1. Ru3Ga2Al [Cmmm], (010) surface, 6.3 Å film: r²SCAN surface formation energy 1.9 J/m^2
2. RhPt2B [Pmmn], (100) surface, 5.6 Å film: SevenNet-l3i5 (machine-learned potential) (remark: doubtful: the cells may differ in a second way, such as a distortion that only some of them made, so their differences needn't come from the stated change) surface formation energy 1.5 J/m^2
3. Rh4CuAl5 [P4/mmm], (110) face, 8.4 Å film: r²SCAN surface formation energy 1.9 J/m^2
4. LaPdGeP [P4/nmm], (100) face, 8.3 Å film: HSE06 (remark: doubtful: it includes the strain energy of another functional's geometry) surface formation energy 1.1 J/m^2
5. NbO2 [P-1], (100) face, 8.3 Å film: r²SCAN surface formation energy 0.9 J/m^2
6. TaFe2Pt [I-4m2], (100) surface, 3.7 Å film: optB88-vdW (remark: doubtful: it includes the strain energy of another functional's geometry) surface formation energy 2.9 J/m^2
7. BaAgVTe3 [P21/m], (100) face, 7.8 Å film: HISS (remark: doubtful: it includes the strain energy of another functional's geometry) surface formation energy 0.5 J/m^2
8. ordered Hf0.75Zr0.25C [P4/mmm], (110) face, 9.2 Å film: r²SCAN surface formation energy 1.9 J/m^2